Calculated properties

Compound & Symmetry & Theory & Remark & Energy of formation [eV/atom] \\
\hline
Ra4SbP3H4 & #160 & PBEsol & - & -0.61 \\
InAlBP3 & #156 & MS0 & - & -0.17 \\
In2NiCu & #123 & PBEsol & - & -0.01 \\
Ti5Ag3 & P-4m2 & PBEsol & - & 0.02 \\
LiZrIn6 & #123 & PBEsol & - & -0.22 \\
Al3B2Sb5 & R3m & LDA & - & 0.27 \\
ordered Mg0.25Cd0.75S0.5Se0.5 & #160 & MACE-MPA-0 (machine-learned potential) & - & -0.80 \\
Na2SnZrSe3S & Pm & HSE06 & - & -1.21 \\
Pb3ZnSe4 & P4/mmm & LDA & doubtful: it includes the strain energy of another functional's geometry & -0.39 \\
Hg3As2Br2 & #2 & rVV10 & - & -0.29 \\
Mg2Sc2S2Se3 & P-3m1 & r2SCAN+D3(BJ) & - & -1.67 \\
ordered KSnTe0.5Se2.5 & #1 & PBEsol & doubtful: it relaxed to a cell whose proportions differ from the given one's by over 8% & -0.60 \\
TiGeSi & #43 & PBEsol & - & -0.58 \\
LuSc2N & #166 & MS-PBEl & - & -0.85 \\
BaZn3Si & #107 & PBEsol & - & -0.27 \\
ordered Ta0.25Nb0.75AsP & #1 & PET-MAD-S 1.6 (machine-learned potential) & - & -0.66 \\
VW2C2N & #38 & PET-OMAD-S (machine-learned potential) & - & -0.51 \\
Na2ZnSnSe4 & #121 & PET-OMat-S (machine-learned potential) & - & -0.73 \\
Al3GaP2AsSb & Pmm2 & r2SCAN & - & -0.50 \\
Rh2AgZn3 & #65 & r2SCAN & - & -0.37 \\
ZrTiSi & P4/nmm & r2SCAN & - & -0.83 \\
KBrF2 & #194 & r2SCAN+D3(BJ) & - & -1.96 \\
La2Co3Ni & #166 & WC & doubtful: it includes the strain energy of another functional's geometry & -0.13 \\
Ir2PdGa3 & #123 & PBEsol & - & -0.47 \\